First-principles data

Task: estimate the RPBE//r2SCAN+rVV10 result for the reaction Ga(N2H4)* + 3 F* → Ga vacancy + GaF3(N2H4)(g) at a top Ga atom (originally bonded to 3 F and 2 O) on fluorinated β-Ga2O3(010), with 11.6 F per nm² (1.37 nm² cell) (remark: not checked against measurements; the surface is metastable, as it has a lower form).
Answer: ΔE_des of the etch product 2.30 eV

Task: estimate the rev-vdW-DF2 result for SiH4/Mo(110) (remark: some starts fell apart, so it may be short-lived).
Answer: ZPE change on adsorption -0.03 eV, q_ads (Bader) -0.67 e, ΔΦ_ads at an area of 1.12 nm² per adsorbate -0.12 eV and highest harmonic wavenumber of the adsorbate 2156 cm^-1

Task: estimate the optB88-vdW//r2SCAN+rVV10 result for the reaction C6H13S* → C6H12 + SH* at a full inhibitor layer of hexanethiol (bound by HexSH → C6H13S* + ½ H2; 5.7 per nm²) on bare Ru(0001) (1.57 nm² cell) (remark: r2SCAN+rVV10 missed its lab check on layers' densities and losses; a lower path may exist).
Answer: reaction barrier 1.65 eV

Task: estimate the HSE06 on r2SCAN+rVV10 geometries result for non-polar orthorhombic (Pbcn) HfO2 with Al on 6.25% of the cation sites and compensating vacancies on 1.56% of the O sites (clamped to the polar phase's (111) plane at +1% biaxial strain, in its own lowest orientation, one quasi-random Hf30Al2O63 cell) (remark: not checked against measurements).
Answer: energy relative to the polar o-phase (Pca2_1) film 8.5 meV per formula unit